Computed values

Within HSE06 hybrid DFT, the complex formed by an O substitutional on N and a Si substitutional on Al (O_N–Si_Al) in wurtzite AlN in No. 186 (q = +1, S = 1/2, approximate Cs symmetry) (remark: this charge is never the stable one) is found to have a spin population summed over all Al atoms of 0.09 electrons, a spin population summed over all N atoms of 0.25 electrons, a spin population summed over all O atoms of 0.16 electrons and a spin population summed over all Si atoms of 0.50 electrons. The complex formed by a F substitutional on O and a F substitutional on O (F_O–F_O) in sapphire (Al₂O₃) (defect charge +1, electron spin 1/2, point symmetry ~C2) was studied in r2SCAN on HSE06 geometries (remark: this charge is never the stable one), where its spin population summed over all Al atoms equals 0.50 electrons, its spin population summed over all F atoms equals 0.25 electrons and its spin population summed over all O atoms equals 0.25 electrons.